{"formula": "YbPd2Si", "sg": "Pnma", "xc": "r2SCAN", "number of 3p electrons per silicon atom in filled states": 2.9, "centroid of the occupied Si 3p PDOS (EF = 0) [eV]": -3.49}
{"formula": "C12H12Cl2N2O3", "sg": "P-1", "xc": "r2SCAN+rVV10", "number of 2p electrons per carbon atom in filled states": 2.6, "centre of gravity of the occupied C 2p states with respect to the top of the valence band [eV]": -5.21, "number of 1s electrons per hydrogen atom in filled states": 0.7, "centre of gravity of the occupied H 1s states with respect to the top of the valence band [eV]": -5.67, "number of 2p electrons per oxygen atom in filled states": 4.5, "centre of gravity of the occupied O 2p states with respect to the top of the valence band [eV]": -4.11}
{"formula": "AuRh2S4", "sg": "Fd-3m", "xc": "r2SCAN", "number of 5d electrons per gold atom in filled states": 9.5, "centroid of the occupied Au 5d PDOS (EF = 0) [eV]": -4.05, "number of 4d electrons per rhodium atom in filled states": 7.8, "centroid of the occupied Rh 4d PDOS (EF = 0) [eV]": -2.83, "number of 3p electrons per sulfur atom in filled states": 4.4, "centroid of the occupied S 3p PDOS (EF = 0) [eV]": -4.07}
{"formula": "La2NiIrB2N2", "sg": "P-4m2", "xc": "r2SCAN", "number of 5d electrons per lanthanum atom in filled states": 1.7, "centroid of the occupied La 5d PDOS (EF = 0) [eV]": -3.55, "number of 4f electrons per lanthanum atom in filled states": 0.2, "centroid of the occupied La 4f PDOS (EF = 0) [eV]": -2.91, "number of 3d electrons per nickel atom in filled states": 8.8, "centroid of the occupied Ni 3d PDOS (EF = 0) [eV]": -2.45}
{"formula": "KInF4", "sg": "Pnma", "xc": "r2SCAN", "number of 2p electrons per fluorine atom in filled states": 5.7, "centre of gravity of the occupied F 2p states with respect to the top of the valence band [eV]": -1.13}
{"formula": "HfTi2Zn3", "sg": "P-3m1", "xc": "r2SCAN", "number of 5d electrons per hafnium atom in filled states": 3.8, "centroid of the occupied Hf 5d PDOS (EF = 0) [eV]": -2.02, "number of 3d electrons per titanium atom in filled states": 3.1, "centroid of the occupied Ti 3d PDOS (EF = 0) [eV]": -1.32, "number of 3d electrons per zinc atom in filled states": 9.9, "centroid of the occupied Zn 3d PDOS (EF = 0) [eV]": -7.36}
{"formula": "AuZnAl4", "sg": "P4/mmm", "xc": "r2SCAN", "number of 5d electrons per gold atom in filled states": 9.5, "centroid of the occupied Au 5d PDOS (EF = 0) [eV]": -6.56, "number of 3d electrons per zinc atom in filled states": 9.9, "centroid of the occupied Zn 3d PDOS (EF = 0) [eV]": -8.24, "number of 3p electrons per aluminum atom in filled states": 2.3, "centroid of the occupied Al 3p PDOS (EF = 0) [eV]": -3.87}
{"formula": "W3MoTe2Se6", "sg": "P3m1", "xc": "r2SCAN+rVV10", "number of 5p electrons per tellurium atom in filled states": 4.1, "centre of gravity of the occupied Te 5p states with respect to the top of the valence band [eV]": -3.34, "number of 4p electrons per selenium atom in filled states": 4.2, "centre of gravity of the occupied Se 4p states with respect to the top of the valence band [eV]": -3.93}
{"formula": "Y5Sc5Sn6", "sg": "Amm2", "xc": "r2SCAN", "number of 4d electrons per yttrium atom in filled states": 2.1, "centroid of the occupied Y 4d PDOS (EF = 0) [eV]": -1.55, "number of 3d electrons per scandium atom in filled states": 1.8, "centroid of the occupied Sc 3d PDOS (EF = 0) [eV]": -1.51, "number of 5s electrons per tin atom in filled states": 1.4, "centroid of the occupied Sn 5s PDOS (EF = 0) [eV]": -7.59}
{"formula": "C10H13N5O4", "sg": "P21", "xc": "r2SCAN+rVV10", "number of 2p electrons per nitrogen atom in filled states": 3.6, "centre of gravity of the occupied N 2p states with respect to the top of the valence band [eV]": -4.58}
{"formula": "Na2LiRhH4", "sg": "Cmcm", "xc": "r2SCAN", "number of 4d electrons per rhodium atom in filled states": 8.7, "centre of gravity of the occupied Rh 4d states with respect to the top of the valence band [eV]": -1.39, "number of 1s electrons per hydrogen atom in filled states": 1.3, "centre of gravity of the occupied H 1s states with respect to the top of the valence band [eV]": -3.69}
{"formula": "ZrCu2Zn20", "sg": "Fd-3m", "xc": "r2SCAN", "number of 4d electrons per zirconium atom in filled states": 4.1, "centroid of the occupied Zr 4d PDOS (EF = 0) [eV]": -1.87, "number of 3d electrons per copper atom in filled states": 9.8, "centroid of the occupied Cu 3d PDOS (EF = 0) [eV]": -3.97, "number of 3d electrons per zinc atom in filled states": 10, "centroid of the occupied Zn 3d PDOS (EF = 0) [eV]": -7.82}
{"formula": "BaPd3Zn9", "sg": "C2/m", "xc": "r2SCAN", "number of 5p electrons per barium atom in filled states": 6.0, "centroid of the occupied Ba 5p PDOS (EF = 0) [eV]": -13.44, "number of 4d electrons per palladium atom in filled states": 9.6, "centroid of the occupied Pd 4d PDOS (EF = 0) [eV]": -3.36, "number of 3d electrons per zinc atom in filled states": 10, "centroid of the occupied Zn 3d PDOS (EF = 0) [eV]": -7.55}
{"formula": "Li2Mn5(PO4)4", "sg": "P-1", "xc": "r2SCAN+U", "number of 3d electrons per manganese atom in filled states": 5.2, "centre of gravity of the occupied Mn 3d states with respect to the top of the valence band [eV]": -2.16, "number of 3p electrons per phosphorus atom in filled states": 1.1, "centre of gravity of the occupied P 3p states with respect to the top of the valence band [eV]": -6.17, "number of 2p electrons per oxygen atom in filled states": 5.1, "centre of gravity of the occupied O 2p states with respect to the top of the valence band [eV]": -3.96}
{"formula": "Zr4Al2CN", "sg": "P-3m1", "xc": "r2SCAN", "number of 4d electrons per zirconium atom in filled states": 2.8, "centroid of the occupied Zr 4d PDOS (EF = 0) [eV]": -2.48, "number of 3p electrons per aluminum atom in filled states": 2.2, "centroid of the occupied Al 3p PDOS (EF = 0) [eV]": -2.15, "number of 2p electrons per carbon atom in filled states": 3.2, "centroid of the occupied C 2p PDOS (EF = 0) [eV]": -3.06}
{"formula": "Ba2TeS4", "sg": "P21/m", "xc": "r2SCAN+rVV10", "number of 5p electrons per barium atom in filled states": 6.0, "centre of gravity of the occupied Ba 5p states with respect to the top of the valence band [eV]": -12.25, "number of 5s electrons per tellurium atom in filled states": 1.8, "centre of gravity of the occupied Te 5s states with respect to the top of the valence band [eV]": -12.11, "number of 5p electrons per tellurium atom in filled states": 3.3, "number of 3p electrons per sulfur atom in filled states": 5.0}